nitrided SiO2/4H-SiC (polar faces), interstitial H (charge +1; 0.2 Å into the amorphous SiO2 from the interface at the C face (000-1) of 4H-SiC; nearest its centre are H at 0.0 Å, N at 1.0 Å and Si at 2.4 Å) in a stack by PBEsol on HSE06 geometries (remark: atoms' shifts narrowly missed their lab check; one small model of the interface) => initial-state O 1s binding-energy shift caused by the defect (one atom 3.5 Å from the defect's centre) 0.40 eV, initial-state Si 2p binding-energy shift caused by the defect (one atom 3.5 Å from the defect's centre) 0.47 eV
(001)Si/SiO2 structure (model no. 3), Si dangling bond (backed by three Si, a centre of the Pb family) with added NH2 (charge 0; 0.1 Å into the amorphous SiO2 from the interface; nearest its centre are N at 0.2 Å, H at 1.1 Å and H at 1.1 Å) in a stack by PBEsol on HSE06 geometries (remark: atoms' shifts narrowly missed their lab check; one small model of the interface) => initial-state O 1s binding-energy shift caused by the defect (one atom 3.4 Å from the defect's centre) 0.07 eV, initial-state O 1s binding-energy shift caused by the defect (one atom 3.5 Å from the defect's centre) 0.17 eV, initial-state Si 2p binding-energy shift caused by the defect (one atom 3.5 Å from the defect's centre) 0.06 eV, initial-state O 1s binding-energy shift caused by the defect (one atom 3.8 Å from the defect's centre) 0.04 eV, initial-state Si 2p binding-energy shift caused by the defect (one atom 3.9 Å from the defect's centre) 0.06 eV, initial-state O 1s binding-energy shift caused by the defect (one atom 3.9 Å from the defect's centre) -0.02 eV
SiO2 on the Si3N4 substrate, O vacancy (charge -1; spin moment 1 μB; 0.4 Å into the amorphous SiO2 from the interface; nearest its centre are Si at 1.4 Å, Si at 1.5 Å and O at 2.2 Å) in a stack by PBEsol on HSE06 geometries (remark: atoms' shifts narrowly missed their lab check; one small model of the interface; the carrier is trapped on other atoms nearby) => initial-state O 1s binding-energy shift caused by the defect (one atom 2.7 Å from the defect's centre) -0.61 eV, initial-state N 1s binding-energy shift caused by the defect (one atom 2.7 Å from the defect's centre) -1.19 eV, initial-state O 1s binding-energy shift caused by the defect (one atom 2.9 Å from the defect's centre) -0.33 eV, initial-state Si 2p binding-energy shift caused by the defect (one atom 3.3 Å from the defect's centre) -1.44 eV, initial-state Si 2p binding-energy shift caused by the defect (one atom 3.4 Å from the defect's centre) -0.40 eV, initial-state N 1s binding-energy shift caused by the defect (one atom 3.6 Å from the defect's centre) -0.52 eV